Calculated properties

Calculations on triclinic Ni1 P2 Si3(11-1) surface [P1, No. 1] (terminated by 1.5 Si (out of 2 Si), with Si beneath) with r²SCAN yield a work function of 5.02 eV.

Calculations on a (10-10) slab of hexagonal CaZnSn intermetallic [P63mc, No. 186] (terminated by half a layer of Ca, with ZnSn beneath) with r²SCAN yield a work function of 2.29 eV.

Calculations on a (14-50) slab of rhombohedral indium vanadium oxide (In3VO6) [R-3, No. 148] (terminated by O (out of InO2), with O, InO (out of InO2) and In2O3 beneath) with r²SCAN yield a work function of 4.56 eV.

With r²SCAN, we obtain for the (010) surface of GaV2O5 [P-1] (ending in 2 O over 2 O and GaVO2) a work function of 5.00 eV.